First-principles data

LAK on r2SCAN geometries run on amorphous ternary oxide containing indium and gallium in a mole ratio of 3 to 1, In atom (bonded to 5 O at 2.12 to 2.22 Å) (the lower in coupling of 2 such), pristine structure from quench run 8 (remark: such values missed their lab check, which had only other elements; a learned potential made the glass) finished: quadrupole coupling constant C_Q of ¹¹⁵In = -135 MHz
r2SCAN with semicore states run on non-crystalline In2O3, In atom (bonded to 6 O at 2.13 to 2.29 Å), pristine structure from quench run 7 (remark: such values missed their lab check, which had only other elements; a learned potential made the glass) finished: quadrupole coupling constant C_Q of ¹¹⁵In = 186 MHz
r2SCAN with semicore states run on amorphous ternary oxide containing indium and zinc in a mole ratio of 5 to 1, In atom (bonded to 5 O at 2.08 to 2.42 Å), pristine structure from quench run 3 (remark: such values missed their lab check, which had only other elements; a learned potential made the glass) finished: quadrupole coupling constant C_Q of ¹¹⁵In = -156 MHz
HSE06 on r2SCAN geometries run on amorphous ternary oxide containing indium and gallium in a mole ratio of 2 to 1, In atom (bonded to 6 O; 3.85 Å from the defect) at interstitial H (charge +1; as a hydroxyl; nearest metals Ga at 2.3 Å, In at 2.4 Å, Ga at 2.6 Å, In at 3.0 Å and In at 3.4 Å) (remark: such values missed their lab check, which had only other elements; a learned potential made the glass) finished: quadrupole coupling constant C_Q of ¹¹⁵In = -168 MHz
LAK on r2SCAN geometries run on a-InGaZnO (In:Ga:Zn = 4:1:1), In atom (bonded to 6 O at 2.08 to 2.61 Å), pristine structure from quench run 7 (remark: such values missed their lab check, which had only other elements; a learned potential made the glass) finished: quadrupole coupling constant C_Q of ¹¹⁵In = 262 MHz
HSE06 on r2SCAN geometries run on a-InGaZnO (In:Ga:Zn = 3:2:1), In atom (bonded to 6 O; 3.89 Å from the defect) at an O vacancy (charge +2; the missing O was bonded to 1 Ga and 3 Zn; nearest metals Zn at 2.4 Å, Zn at 2.5 Å, Zn at 2.6 Å, Ga at 2.7 Å and In at 3.1 Å) (remark: such values missed their lab check, which had only other elements; a learned potential made the glass) finished: quadrupole coupling constant C_Q of ¹¹⁵In = 226 MHz
HSE06 on r2SCAN geometries run on a-InGaZnO (In:Ga:Zn = 3:1:1), In atom (with a share of the trapped electrons; neighbours O at 2.08, 2.14, 2.23 and 2.28 Å; nearest metal In at 2.76 Å; 2.11 Å from the defect) at an O vacancy with one H 3.6 Å away (charge -1; as H on metal; the missing O was bonded to 2 In and 1 Zn; the metals nearest to the vacant site are In at 1.6 Å, In at 2.1 Å, In at 2.2 Å, Zn at 2.6 Å and Zn at 3.1 Å) (remark: such values missed their lab check, which had only other elements; a learned potential made the glass; it may ionize in a larger cell; metals trap two of the electrons, and in HSE06 such forms are almost never as stable as charge +1) finished: quadrupole coupling constant C_Q of ¹¹⁵In = -260 MHz, EFG asymmetry parameter η = 0.06
LAK on r2SCAN geometries run on amorphous In-Zn oxide (In:Zn = 2:1), In atom (bonded to 6 O; to 5 O without the defect; 3.87 Å from the defect) at interstitial H (charge -1; as H on metal; nearest metals In at 1.9 Å, In at 1.9 Å, In at 2.5 Å, In at 3.1 Å and In at 3.4 Å) (remark: such values missed their lab check, which had only other elements; a learned potential made the glass; the structure isn't a minimum in HSE06; usually not the lowest form at this charge; includes a lasting rearrangement of the glass) finished: quadrupole coupling constant C_Q of ¹¹⁵In = 229 MHz